Computed values

Q: What does RPBE//r²SCAN+rVV10 give for the reaction Cu(en)* + Cl* → Cu vacancy + CuCl(en)(g) (en = ethylenediamine) at a top Cu atom (originally bonded to 3 Cl) on CuCl(110) (surface unit cell of 1.60 nm²) (remark: not checked against measurements; the whole slab distorted, so it may not be the real surface)?
A: The E_des of the etch product is 0.93 eV.

Q: What does rev-vdW-DF2 give for CH2N(CH2)CH2 adsorbed on the Al/Cu-terminated (001) surface of η2-CuAl, indexed with b < c < a (remark: this method missed its lab check)?
A: The formation energy w.r.t. CH4(g) + NH3(g) + H2(g) is 2.67 eV.

Task: estimate the HSE06 on r²SCAN+rVV10 geometries result for silicon-doped, cation-deficient ZnO, hexagonal BN-like polymorph with planarity enforced, 4.17% dopant and 4.17% compensating vacancies on cation sites (relaxed lattice parameters and positions (zero stress), one Zn44Si2O48 SQS, no configurational averaging) (remark: not checked against measurements).
Answer: energy relative to the wurtzite phase 119.5 meV per formula unit

Task: estimate the harmonic transition-state theory on RPBE//rev-vdW-DF2 result for the reaction AlCl* → Al* + Cl* on Al-terminated Ni2Al3(10-11) (remark: the saddle has no imaginary mode on a rigid slab).
Answer: log10 k_fwd (s⁻¹) at 200 °C 5.1, log10 k_fwd (s⁻¹) at 300 °C 6.4, log10 k_fwd (s⁻¹) at 400 °C 7.3, log10 of the backward rate constant in site⁻¹ s⁻¹ at 300 °C and unit coverages 5.8 and log10 of the reaction probability per gas-surface collision at 300 °C 0.0

Q: What does r²SCAN ΔSCF on r²SCAN+rVV10 geometries give for a C atom (bonded to 2 H, O and C) of intact adsorbed EtOH on bare wurtzite ZnO(10-10) (coverage 0.75 per nm²) (remark: not checked against measurements)?
A: The C 1s core-level shift (CLS) vs. gas-phase EtOH C bonded to 2 H, O and C is -0.31 eV, the initial-state part of the C 1s shift (relative to C bonded to 2 H, O and C in gaseous EtOH) is 1.05 eV and the final-state (screening) part of the C 1s shift (relative to C bonded to 2 H, O and C in gaseous EtOH) is -1.36 eV.

Q: What does ωB97X-D3(BJ) give for an intermediate species in the vapor-phase ligand exchange of MoH(O)2Cl with BH3 producing MoH2(O)2 and BH2Cl (singlet, whose only reacting bonds are the old Mo-Cl and the new Mo-H, off the path)?
A: The distance between the B and Cl atoms that become bonded in the reaction is 4.65 Å and the Mayer bond order (MBO) of the B–Cl bond created during the reaction is 0.00.

Task: estimate the TASK on r²SCAN geometries result for R3m InGaZnO4 with 11.1% of the Zn atoms replaced by La (1.4×10²¹ cm⁻³) (crystalline, Ga and Zn in distinct layers, ordered neutral dopants, lattice constants fixed at pristine r2SCAN values, SOC neglected) (remark: not checked against measurements).
Answer: impurity potential seen by electrons 1.51 eV from EC at a crystal momentum transfer of 0.73 Å⁻¹ (rms matrix element × V_cell) 17 eV Å³

Task: estimate the RPBE//rev-vdW-DF2 result for CCHCHC(O)CCHCHC* → CCHCHCCO* + CHCHC* on Pt(111) (remark: not checked against measurements).
Answer: reaction energy relative to isolated adsorbed species, without coadsorbate interactions -0.35 eV

Q: What does dielectric-dependent range-separated hybrid r²SCAN give for As on Se's site in free-standing monolayer 1T-HfSe2 (remark: depends on the cell's size; one charge is never the lowest in HSE06 (negative U); such values missed their lab check)?
A: The (+1/0) thermodynamic transition level above the valence band edge is 0.51 eV, the (+1/0) thermodynamic transition level below the conduction band edge is 1.54 eV and the defect level ε(+1/0) with respect to the vacuum level is -5.98 eV.

Q: What does ωB97M-V/SMD//B3LYP-D4 give for Ge–O bond cleavage in Ge(OH)3-OSiH3 (a cluster model of SiGe oxide) by HF in aqueous solution (1 M etchant, 2 more waters treated explicitly, associative channel) (remark: this method missed its lab check)?
A: The electronic energy change on forming the reactant complex from the isolated reactants is -36.4 kJ mol⁻¹, the electronic energy of TS1 (Ge–F bond formation and H transfer) relative to the separated reactants is -24.5 kJ mol⁻¹, the electronic energy of the first intermediate (adduct) relative to the separated reactants is -42.2 kJ mol⁻¹, the electronic energy of the second saddle point (H transfer) relative to the separated-reactant asymptote is -41.9 kJ mol⁻¹, the electronic energy of the adduct intermediate IM2 with respect to the separated reactants is -47.5 kJ mol⁻¹ and the E_elec(TS3, Ge–O cleavage) − ΣE_elec(isolated reactants) is -33.2 kJ mol⁻¹.

Task: estimate the r²SCAN+rVV10 result for the band of the Zn-C stretch of CH2 bonded to C and Zn (one mode per cell) at the reacting site before the step ZnEt* → Zn* + Et* (earlier: ZnEt2 dissociates at its bond to Et) on bare Ru(0001) surface (1.0 nm² supercell) (remark: not checked against measurements).
Answer: per-cell infrared absorption intensity for light polarized normal to the surface 5.5 km/mol

Q: What does RPBE//rev-vdW-DF2 give for the reaction Si2Cl6* → SiCl2SiCl3* + Cl* on Si-terminated IrSi(011) (axes b < a < c) precovered with 2.5 CH2CHCH2 per nm² (1.57 nm² surface supercell) (remark: the barrier may be too high, as the path starts above the reactants' lowest state; the reactant is unbound in this method, so this means little)?
A: The Ea from the adsorbed reactant is 1.83 eV.